## Mg2ZnP2 (P3m1), holes
r2SCAN + spin-orbit coupling results
absolute Seebeck coefficient S(T = 600 K) at doping level N = 1e+18 cm⁻³: 603 μV/K
absolute Seebeck coefficient S(T = 600 K) at doping level N = 1e+19 cm⁻³: 408 μV/K
absolute Seebeck coefficient S(T = 600 K) at doping level N = 1e+20 cm⁻³: 231 μV/K
absolute Seebeck coefficient S(T = 600 K) at doping level N = 1e+21 cm⁻³: 100 μV/K

## ThSe3 (P2_1/m, no. 11), mobile electrons
HSE06 + spin-orbit coupling results
absolute Seebeck coefficient S(T = 600 K) at doping level N = 1e+18 cm⁻³: -635 μV/K
absolute Seebeck coefficient S(T = 600 K) at doping level N = 1e+19 cm⁻³: -437 μV/K
absolute Seebeck coefficient S(T = 600 K) at doping level N = 1e+20 cm⁻³: -245 μV/K
absolute Seebeck coefficient S(T = 600 K) at doping level N = 1e+21 cm⁻³: -90 μV/K

## ZnGa2O4 spinel, mobile electrons
r2SCAN + spin-orbit coupling results
absolute Seebeck coefficient S(T = 600 K) at doping level N = 1e+18 cm⁻³: -414 μV/K
absolute Seebeck coefficient S(T = 600 K) at doping level N = 1e+19 cm⁻³: -222 μV/K
absolute Seebeck coefficient S(T = 600 K) at doping level N = 1e+20 cm⁻³: -75 μV/K

## BaPt(PO4)2 (C2/m, no. 12), positive charge carriers (holes)
HSE06 + spin-orbit coupling results
absolute Seebeck coefficient S(T = 600 K) at doping level N = 1e+18 cm⁻³: 741 μV/K
absolute Seebeck coefficient S(T = 600 K) at doping level N = 1e+19 cm⁻³: 542 μV/K
absolute Seebeck coefficient S(T = 600 K) at doping level N = 1e+20 cm⁻³: 344 μV/K
absolute Seebeck coefficient S(T = 600 K) at doping level N = 1e+21 cm⁻³: 150 μV/K

## La2OSeF2 (R-3m), electrons
HSE06 + spin-orbit coupling results
absolute Seebeck coefficient S(T = 600 K) at doping level N = 1e+18 cm⁻³: -641 μV/K
absolute Seebeck coefficient S(T = 600 K) at doping level N = 1e+19 cm⁻³: -442 μV/K
absolute Seebeck coefficient S(T = 600 K) at doping level N = 1e+20 cm⁻³: -246 μV/K
absolute Seebeck coefficient S(T = 600 K) at doping level N = 1e+21 cm⁻³: -74 μV/K

## TiNb(PO4)3 (R3c, no. 161), mobile electrons
HSE06 + spin-orbit coupling results
remark: The electrons are so heavy that they may hop rather than move in bands, which the calculation assumes
absolute Seebeck coefficient S(T = 600 K) at doping level N = 1e+18 cm⁻³: -798 μV/K
absolute Seebeck coefficient S(T = 600 K) at doping level N = 1e+19 cm⁻³: -600 μV/K
absolute Seebeck coefficient S(T = 600 K) at doping level N = 1e+20 cm⁻³: -402 μV/K
absolute Seebeck coefficient S(T = 600 K) at doping level N = 1e+21 cm⁻³: -205 μV/K

## KF (Fm-3m), electrons
HSE06 + spin-orbit coupling results
absolute Seebeck coefficient S(T = 600 K) at doping level N = 1e+18 cm⁻³: -505 μV/K
absolute Seebeck coefficient S(T = 600 K) at doping level N = 1e+19 cm⁻³: -309 μV/K
absolute Seebeck coefficient S(T = 600 K) at doping level N = 1e+20 cm⁻³: -132 μV/K

## MgZnSeS (P3m1, no. 156), mobile electrons
HSE06 + spin-orbit coupling results
absolute Seebeck coefficient S(T = 600 K) at doping level N = 1e+18 cm⁻³: -382 μV/K
absolute Seebeck coefficient S(T = 600 K) at doping level N = 1e+19 cm⁻³: -194 μV/K
absolute Seebeck coefficient S(T = 600 K) at doping level N = 1e+20 cm⁻³: -62 μV/K

## γ-Zn3(PO4)2, mobile electrons
r2SCAN + spin-orbit coupling results
absolute Seebeck coefficient S(T = 600 K) at doping level N = 1e+18 cm⁻³: -479 μV/K
absolute Seebeck coefficient S(T = 600 K) at doping level N = 1e+19 cm⁻³: -284 μV/K
absolute Seebeck coefficient S(T = 600 K) at doping level N = 1e+20 cm⁻³: -113 μV/K

## PrBi2O4Br (P4/mmm, no. 123), positive charge carriers (holes)
r2SCAN + spin-orbit coupling results
absolute Seebeck coefficient S(T = 600 K) at doping level N = 1e+18 cm⁻³: 694 μV/K
absolute Seebeck coefficient S(T = 600 K) at doping level N = 1e+19 cm⁻³: 496 μV/K
absolute Seebeck coefficient S(T = 600 K) at doping level N = 1e+20 cm⁻³: 302 μV/K
absolute Seebeck coefficient S(T = 600 K) at doping level N = 1e+21 cm⁻³: 134 μV/K

## Ba3Sb2P (P-62m, no. 189), mobile electrons
HSE06 + spin-orbit coupling results
absolute Seebeck coefficient S(T = 600 K) at doping level N = 1e+18 cm⁻³: -551 μV/K
absolute Seebeck coefficient S(T = 600 K) at doping level N = 1e+19 cm⁻³: -360 μV/K
absolute Seebeck coefficient S(T = 600 K) at doping level N = 1e+20 cm⁻³: -186 μV/K
absolute Seebeck coefficient S(T = 600 K) at doping level N = 1e+21 cm⁻³: -46 μV/K

## Ag2HgGeTe3Se (Cm, no. 8), mobile electrons
HSE06 + spin-orbit coupling results
absolute Seebeck coefficient S(T = 600 K) at doping level N = 1e+18 cm⁻³: -340 μV/K
absolute Seebeck coefficient S(T = 600 K) at doping level N = 1e+19 cm⁻³: -199 μV/K
absolute Seebeck coefficient S(T = 600 K) at doping level N = 1e+20 cm⁻³: -106 μV/K

## LaSiP3 (P2_1/c, no. 14), mobile electrons
r2SCAN + spin-orbit coupling results
remark: The undoped crystal's own electrons and holes change the coefficient by 10 μV/K or more up to 10¹⁸ per cm³ at 900 K, and the second set's often at heavier doping and lower temperature too. Those values hang on the gap, and on giving electrons and holes the same relaxation time. r2SCAN usually makes a gap too narrow. HSE06 gives these bands a gap of 1.27 eV
absolute Seebeck coefficient S(T = 600 K) at doping level N = 1e+18 cm⁻³: -597 μV/K
absolute Seebeck coefficient S(T = 600 K) at doping level N = 1e+19 cm⁻³: -403 μV/K
absolute Seebeck coefficient S(T = 600 K) at doping level N = 1e+20 cm⁻³: -236 μV/K
absolute Seebeck coefficient S(T = 600 K) at doping level N = 1e+21 cm⁻³: -107 μV/K

## MgP2 (P4_32_12, no. 96), positive charge carriers (holes)
HSE06 + spin-orbit coupling results
absolute Seebeck coefficient S(T = 600 K) at doping level N = 1e+18 cm⁻³: 735 μV/K
absolute Seebeck coefficient S(T = 600 K) at doping level N = 1e+19 cm⁻³: 536 μV/K
absolute Seebeck coefficient S(T = 600 K) at doping level N = 1e+20 cm⁻³: 339 μV/K
absolute Seebeck coefficient S(T = 600 K) at doping level N = 1e+21 cm⁻³: 151 μV/K

## SrGe(PO4)2 (C2/c, no. 15), mobile electrons
HSE06 + spin-orbit coupling results
absolute Seebeck coefficient S(T = 600 K) at doping level N = 1e+18 cm⁻³: -531 μV/K
absolute Seebeck coefficient S(T = 600 K) at doping level N = 1e+19 cm⁻³: -335 μV/K
absolute Seebeck coefficient S(T = 600 K) at doping level N = 1e+20 cm⁻³: -159 μV/K
absolute Seebeck coefficient S(T = 600 K) at doping level N = 1e+21 cm⁻³: -81 μV/K

## MgZnO2 (Pna2_1, no. 33), positive charge carriers (holes)
HSE06 + spin-orbit coupling results
absolute Seebeck coefficient S(T = 600 K) at doping level N = 1e+18 cm⁻³: 803 μV/K
absolute Seebeck coefficient S(T = 600 K) at doping level N = 1e+19 cm⁻³: 605 μV/K
absolute Seebeck coefficient S(T = 600 K) at doping level N = 1e+20 cm⁻³: 408 μV/K
absolute Seebeck coefficient S(T = 600 K) at doping level N = 1e+21 cm⁻³: 221 μV/K

## BaRh2Si9 (C2/c, no. 15), positive charge carriers (holes)
r2SCAN + spin-orbit coupling results
remark: The undoped crystal's own electrons and holes change the coefficient by 10 μV/K or more up to 10¹⁹ per cm³ at 300 K, up to 10²⁰ at 600 K and up to 10²⁰ at 900 K, and the second set's often at heavier doping and lower temperature too. Those values hang on the gap, and on giving electrons and holes the same relaxation time. HSE06 gives these bands a gap of 0.33 eV
absolute Seebeck coefficient S(T = 600 K) at doping level N = 1e+18 cm⁻³: 100 μV/K
absolute Seebeck coefficient S(T = 600 K) at doping level N = 1e+19 cm⁻³: 137 μV/K
absolute Seebeck coefficient S(T = 600 K) at doping level N = 1e+20 cm⁻³: 228 μV/K
absolute Seebeck coefficient S(T = 600 K) at doping level N = 1e+21 cm⁻³: 100 μV/K

## Y6SeO12 (R-3, no. 148), mobile electrons
HSE06 + spin-orbit coupling results
absolute Seebeck coefficient S(T = 600 K) at doping level N = 1e+18 cm⁻³: -585 μV/K
absolute Seebeck coefficient S(T = 600 K) at doping level N = 1e+19 cm⁻³: -388 μV/K
absolute Seebeck coefficient S(T = 600 K) at doping level N = 1e+20 cm⁻³: -200 μV/K
absolute Seebeck coefficient S(T = 600 K) at doping level N = 1e+21 cm⁻³: -67 μV/K

## Ba2MgSi2O7 (P-42_1m, no. 113), positive charge carriers (holes)
r2SCAN + spin-orbit coupling results
remark: The holes are so heavy that they may hop rather than move in bands, which the calculation assumes
absolute Seebeck coefficient S(T = 600 K) at doping level N = 1e+18 cm⁻³: 831 μV/K
absolute Seebeck coefficient S(T = 600 K) at doping level N = 1e+19 cm⁻³: 632 μV/K
absolute Seebeck coefficient S(T = 600 K) at doping level N = 1e+20 cm⁻³: 434 μV/K
absolute Seebeck coefficient S(T = 600 K) at doping level N = 1e+21 cm⁻³: 235 μV/K

## HfTiO4 (I4_1md, no. 109), positive charge carriers (holes)
r2SCAN + spin-orbit coupling results
absolute Seebeck coefficient S(T = 600 K) at doping level N = 1e+18 cm⁻³: 676 μV/K
absolute Seebeck coefficient S(T = 600 K) at doping level N = 1e+19 cm⁻³: 477 μV/K
absolute Seebeck coefficient S(T = 600 K) at doping level N = 1e+20 cm⁻³: 282 μV/K
absolute Seebeck coefficient S(T = 600 K) at doping level N = 1e+21 cm⁻³: 112 μV/K

## Ba2NdBiO6 (C2/m, no. 12), positive charge carriers (holes)
HSE06 results
absolute Seebeck coefficient S(T = 600 K) at doping level N = 1e+18 cm⁻³: 824 μV/K
absolute Seebeck coefficient S(T = 600 K) at doping level N = 1e+19 cm⁻³: 626 μV/K
absolute Seebeck coefficient S(T = 600 K) at doping level N = 1e+20 cm⁻³: 428 μV/K
absolute Seebeck coefficient S(T = 600 K) at doping level N = 1e+21 cm⁻³: 236 μV/K

## wurtz-kesterite Li2ZnSnSe4, positive charge carriers (holes)
r2SCAN + spin-orbit coupling results
absolute Seebeck coefficient S(T = 600 K) at doping level N = 1e+18 cm⁻³: 632 μV/K
absolute Seebeck coefficient S(T = 600 K) at doping level N = 1e+19 cm⁻³: 435 μV/K
absolute Seebeck coefficient S(T = 600 K) at doping level N = 1e+20 cm⁻³: 246 μV/K
absolute Seebeck coefficient S(T = 600 K) at doping level N = 1e+21 cm⁻³: 87 μV/K

## CeHf7O16 (P1, no. 1), positive charge carriers (holes)
HSE06 + spin-orbit coupling results
absolute Seebeck coefficient S(T = 600 K) at doping level N = 1e+18 cm⁻³: 737 μV/K
absolute Seebeck coefficient S(T = 600 K) at doping level N = 1e+19 cm⁻³: 539 μV/K
absolute Seebeck coefficient S(T = 600 K) at doping level N = 1e+20 cm⁻³: 343 μV/K
absolute Seebeck coefficient S(T = 600 K) at doping level N = 1e+21 cm⁻³: 164 μV/K

## antiferroelectric KCN, mobile electrons
HSE06 + spin-orbit coupling results
absolute Seebeck coefficient S(T = 600 K) at doping level N = 1e+18 cm⁻³: -663 μV/K
absolute Seebeck coefficient S(T = 600 K) at doping level N = 1e+19 cm⁻³: -466 μV/K
absolute Seebeck coefficient S(T = 600 K) at doping level N = 1e+20 cm⁻³: -276 μV/K
absolute Seebeck coefficient S(T = 600 K) at doping level N = 1e+21 cm⁻³: -133 μV/K